A-La2O3, vacancy–strontium defect pair (V_O–Sr_La), charge 0, spin 1/2, on the O site with 6 La at a mean 2.73 Å, about Cs symmetry, nucleus: La with 7 O at 2.35 to 2.73 Å, 5.52 Å from the atom with the most spin | HSE (remark: the isotropic part lacks core polarization) | lanthanum-139 principal hyperfine constant closest to zero 9.73 MHz | intermediate-magnitude principal value of the HFC tensor A(¹³⁹La) 9.79 MHz | lanthanum-139 principal hyperfine constant A_zz (largest in magnitude) 10.2 MHz